Calculated properties

DFT (r2SCAN) run on Hf5TlN4 (0001) in R-3m finished: surface energy per unit area = 1.5 J/m²
DFT (r2SCAN) run on InYSr (10-12) in P63/mmc finished: surface energy per unit area = 0.6 J/m²
DFT (r2SCAN) run on CaHf4N6 in C2/m, (100) surface finished: surface energy per unit area = 1.0 J/m²
DFT (r2SCAN) run on SnAu2Lu2 (221) in P4/mbm finished: surface energy per unit area = 1.2 J/m²
DFT (r2SCAN) run on Si6O11(C4H10N2)(OH)2 (001) in C2/c finished: surface energy per unit area = 0.2 J/m²
DFT (r2SCAN) run on body-centered cubic Ag3PO4 (100) finished: surface energy per unit area = 0.5 J/m²
r2SCAN+rVV10 run on Pb2Se5 (-111) in P1 (remark: perhaps lowered by a distortion) finished: surface energy per unit area = 0.3 J/m²
DFT (PBEsol) run on CaCuIn2 in Cmcm, (130) surface finished: surface energy per unit area = 0.8 J/m²
DFT (r2SCAN) run on AlNi4Fe3 (112) in I4/mmm finished: surface energy per unit area = 2.3 J/m²
DFT (r2SCAN) run on RhZrSi (001) in Pnma finished: surface energy per unit area = 2.3 J/m²
DFT (r2SCAN) run on Ga3Co6Fe (100) in P21/m finished: surface energy per unit area = 1.9 J/m²
DFT (r2SCAN) run on sulvanite Cu3NbS4 in P-43m, (100) surface finished: surface energy per unit area = 0.5 J/m²
DFT (r2SCAN) run on RuTi2 (105) in I4/mmm finished: surface energy per unit area = 2.4 J/m²
DFT (r2SCAN) run on NbSi2 (111) in Cmcm finished: surface energy per unit area = 1.3 J/m²
DFT (r2SCAN) run on BiZr4Te3 in P-6m2, (20-23) surface finished: surface energy per unit area = 0.8 J/m²
DFT (r2SCAN) run on Zr4AlN3 (10-10) in P63/mmc finished: surface energy per unit area = 1.8 J/m²
DFT (r2SCAN) run on Zr15ReO32 in P1, (011) surface finished: surface energy per unit area = 1.5 J/m²
DFT (r2SCAN) run on Sc3MgAg4 in P4/mmm, (001) surface finished: surface energy per unit area = 1.1 J/m²
r2SCAN+rVV10 run on Ir3S8 (0001) in R-3 finished: surface energy per unit area = 1.2 J/m²
r2SCAN+rVV10 run on LiTeBr4 in P-1, (-211) surface finished: surface energy per unit area = 0.2 J/m²
DFT (r2SCAN) run on CuGe2As3 (010) in Cc finished: surface energy per unit area = 0.7 J/m²
r2SCAN+rVV10 run on HgRb2Se2 (211) in Ibam finished: surface energy per unit area = 0.3 J/m²
DFT (r2SCAN) run on CaCu5-type Fe5Y (21-30) finished: surface energy per unit area = 2.0 J/m²
DFT (r2SCAN) run on CoNiGa2 in P4/mmm, (102) surface finished: surface energy per unit area = 1.4 J/m²